Calculated properties

compound, system, functional, remark, net Mo deposition per ALD cycle at 400 °C [atoms/nm²], net Si deposition per ALD cycle at 400 °C [atoms/nm²]
Mo(C6H6)2→SiH4→H2 thermal ALD of MoSi2 on Mo/Si-terminated tetragonal MoSi2 (110), "doses: 10 Pa for 2 s then 100 Pa for 10 s then 100 Pa for 10 s, with 5 s purges", a mean-field microkinetic model on optB88-vdW//rev-vdW-DF2 (worse than guessing on published processes), "this model missed its lab check; the model has no sink for the precursor's carbon, so any that stays limits growth; no growth of MoSi2, with solid SiC favoured; that may be false, as this functional puts deposition too far uphill; a gap in growth may be false, as a full layer can jam in the model", 0.00, 0.00